{"formula": "H-terminated Ge(110) except at the reaction site", "case": "reaction SiH2Br2(g) → SiH2Br* + Br* (dissociative adsorption) at two bonded surface atoms (bare Ge and bare Ge), 1.36 nm² slab cell", "xc": "rev-vdW-DF2//r2SCAN+rVV10", "remark": "not checked against measurements", "adsorption energy before reaction (negative if bound) [eV]": -0.37, "ΔE_rxn from the separated reactants to the product [eV]": -1.47}